When Ag5CuSe4 (Immm) is calculated with r²SCAN, the ωp is 3.68 eV, the root mean square (RMS) electron velocity on the Fermi surface is 5.00 ×10⁵ m/s, the λ × ρ0 is 20.5 ×10⁻¹⁶ Ω m², the lowest plasma frequency ωp is 2.52 eV, the highest plasma frequency ωp in any direction is 4.51 eV and the product of resistivity and electron mean free path along the most favourable axis is 15.0 ×10⁻¹⁶ Ω m². We ran r²SCAN on Ti4InGaN2 (P-6m2, no. 187) and found that its formation enthalpy is -1.26 eV atom⁻¹.